First-principles data

Crystal; Case; Functional; Length of the defect's H-Ge bond [Å]; net spin magnetic moment [μ_B]
AlN; defect pair of an interstitial H atom and a substitutional Ge impurity at the Al site, charge state 0, Cs symmetry; r2SCAN meta-GGA; 1.707; 0